Computed values

SnGe3Si2N8 in Pm, neutral Ge vacancy (site 3 of 3), 28-atom cell by r2SCAN meta-GGA -> mean outward relaxation of the nearest neighbours around the defect 0.049 Å, max. displacement of host atoms 0.215 Å
Mg2CdAs2 in P-4m2 by DFT (PBE) -> cell parameter a 3.941 Å, c lattice constant 7.120 Å
TiPdSi2 in Pmn21, (100) surface, 5.9 Å film by DFT (PBEsol) -> specific surface energy 1.4 J m⁻²
In4GaSb2As3 in Cm by DFT (PBEsol) -> formation energy per atom -0.2 eV/atom
barium strontium ruthenium oxide (BaSrRuO4) in I4mm, (1 0 0) facet, 5.8 Å film by DFT (PBEsol) -> work function φ 3.2 eV
Pt2GeSi in Pmc21, As substituting for Ge, 1 in 8 by DFT (PBEsol) -> electronic density of states near the Fermi level (within about 0.4 eV) 0.272 states/eV per atom
rock-salt MgS(0 0 1) surface in Fm-3m, 15.5 Å film by r2SCAN meta-GGA -> specific surface energy 0.5 J m⁻²
Li2GaPTe, thin (110)-oriented layer, about 10 Å thick (on the ordered crystal's own axes) by DFT (PBEsol) -> cell parameter a 5.045 Å, cell length b 7.684 Å, average nearest-neighbor distance ⟨dNN⟩ 2.511 Å, thickness excluding van der Waals radii 7.823 Å
HfTiN2 in P4/mmm, (110) surface, 6.6 Å film by DFT (PBE) -> electronic density of states near the Fermi level (within about 0.2 eV) 0.427 states/eV per atom
Zr4Al2CO in P-3m1, neutral Al vacancy, 32-atom cell, from the pure elements by MACE-MPA-0 (machine-learned potential) -> formation energy E_f 2.1 eV
NbWMo2S8 in P1, neutral S vacancy (site 1 of 8), 24-atom cell by r2SCAN+D3(BJ) -> mean outward relaxation of the nearest neighbours around the defect -0.025 Å, max. displacement of host atoms 0.037 Å
barium tantalum sulfide (BaTaS3) in P6_3/mmc, (10-10) facet, 18.0 Å film by DFT (PBE) -> specific surface energy 0.2 J m⁻²